Computed values

PET-MAD-S 1.6 (machine-learned potential) run on Hg2Cd3SeS4 (No. 44) finished: B_0 = 55 GPa
HSE12 run on lutetium oxyselenide (No. 164), (11-20)-oriented surface, 5.6 Å film finished: conduction band minimum below the vacuum level = 2.13 eV
DFT-HSE06 run on Ru6TaTi (No. 123), Pd dopant on a Ru site (PdRu) (next to 8 Ru and 4 Ti), 1 in 24 finished: substitutional energy = -0.12 eV
DFT-r2SCAN run on MoW3C4 (No. 187), (11-20)-oriented surface, 4.3 Å film finished: mean NN distance = 2.078 angstrom, z_max − z_min of the slab's atomic positions = 2.718 angstrom, minimum interatomic distance = 2.035 angstrom
r²SCAN+rVV10 run on strontium dioxide (No. 71) finished: heat of formation = -2.14 eV atom⁻¹ [lab value: SrO2 (I4/mmm): formation enthalpy = -153.6 kcal/mol, or -2.22 eV/atom (298 K)]
DFT-HSE06 run on CuSr (No. 62), neutral Cu vacancy (VCu) (site 2 of 2), 32-atom cell, Cu-rich (remark: doubtful: it includes the strain energy of another functional's geometry) finished: E_form = 0.34 eV
DFT-r2SCAN run on ZrHf5O6 (No. 174) finished: crystallographic density D_x = 11.93 g/cm³, mean NN distance = 2.161 angstrom, a-axis length = 5.225 angstrom, cell length c = 6.356 angstrom, average distance d_avg from Zr to the 3 nearest atoms = 2.264 angstrom, average distance d_avg from Hf to the 3 nearest atoms = 2.191 angstrom
DFT-HSE06 run on Tl2SeBr6 (No. 87) finished: theoretical band gap = 2.70 eV
DFT-HSE06 run on NiSbAs (Pmn21), (010) surface, 9.8 Å film (remark: doubtful) finished: vacuum work function = 4.58 eV
DFT-HSE06 run on PdTiGe (No. 189), Sb dopant on a Pd site (SbPd), 16.7% Sb finished: electronic DOS in a window of about ±0.4 eV centered on the Fermi energy = 0.468 states/eV per atom
DFT-PBEsol run on Ga3S4 (No. 141), neutral S vacancy (VS), 28-atom cell finished: electronic DOS in a window of about ±0.4 eV centered on the Fermi energy = 0.219 states/eV per atom
mBEEF run on Mo6NbTa (No. 123), Cr dopant on a Nb site (CrNb), 1 in 4 finished: electronic DOS in a window of about ±0.4 eV centered on the Fermi energy = 0.509 states/eV per atom